First-principles data

Calculations on MgPb4S4Se [I4/m, tetragonal] with hybrid DFT (HSE06) (remark: doubtful: it includes the strain energy of another functional's geometry) yield an energy of mixing from Pb4MgS5 and Pb4MgSe5 in the I4 structure of 5.608 meV/atom.